Simulation summary

At the rev-vdW-DF2 with HSE06 band edges level, the Sb_Se defect in α-GeSe (using elemental reference phases for the atomic chemical potentials) (remark: not checked against measurements) shows a formation energy with Fermi level in mid gap of 1.30 eV and a most stable charge with Fermi level in mid gap of -1 e.
At the rev-vdW-DF2 with HSE06 band edges level, the F_i defect in h-BN (using elemental reference phases for the atomic chemical potentials) (remark: a lower state may be missing; not checked against measurements) shows a formation energy with Fermi level in mid gap of -1.62 eV and a most stable charge with Fermi level in mid gap of -1 e.
At the rev-vdW-DF2 with HSE06 band edges level, the C_Ga defect in GaP (using elemental reference phases for the atomic chemical potentials) (remark: not checked against measurements) shows a formation energy with Fermi level in mid gap of 4.44 eV and a most stable charge with Fermi level in mid gap of 0.00 e.
At the rev-vdW-DF2 with HSE06 band edges level, Si on Al's site in alpha-AlF3 in R-3c (with the pure elements as reservoirs) (remark: not checked against measurements) shows a formation energy with Fermi level in mid gap of 2.40 eV and a most stable charge with Fermi level in mid gap of 1 e.
At the rev-vdW-DF2 with HSE06 band edges level, the Pd_Al defect in alpha-Al2O3 (using elemental reference phases for the atomic chemical potentials) (remark: not checked against measurements) shows a formation energy with Fermi level in mid gap of 8.48 eV and a most stable charge with Fermi level in mid gap of 0.00 e.
According to rev-vdW-DF2 with HSE06 band edges, interstitial H in beta-Ga2O3 in C2/m (with the pure elements as reservoirs) (remark: a lower state may be missing; not checked against measurements) has a formation energy with Fermi level in mid gap of -0.81 eV and a most stable charge with Fermi level in mid gap of 1 e.
At the r2SCAN with HSE06 band edges level, the Br_Ge defect in GeSi3 in P-4m2 (ordered alloy, chemical potentials referenced to the elemental phases) (remark: not checked against measurements) shows a formation energy with Fermi level in mid gap of 2.96 eV and a most stable charge with Fermi level in mid gap of 1 e.
According to r2SCAN+rVV10 with HSE06 band edges, the Ta_i defect in molybdenite (MoS2) in P63/mmc (using elemental reference phases for the atomic chemical potentials) (remark: a lower state may be missing; not checked against measurements) has a formation energy with Fermi level in mid gap of 3.42 eV and a most stable charge with Fermi level in mid gap of 2 e.